Computed values

formula; space group; theory; remark; result
AlYO3; P3m1; vdW-DF-cx; -; lowest optical phonon frequency at Γ (imaginary shown as negative) 149.9 cm^-1
HfZrNbN3; P3m1; PET-MAD-S 1.6 (machine-learned potential); -; lowest optical phonon frequency at Γ (imaginary shown as negative) 73.70 cm^-1
orthorhombic BaPbHf2O6; Amm2; MACE-MPA-0 (machine-learned potential); -; lowest optical phonon frequency at Γ (imaginary shown as negative) -28.33 cm^-1
rhombohedral In2NAs; R3m; DFT (LDA); doubtful; average Fermi velocity 3.600 10⁵ m/s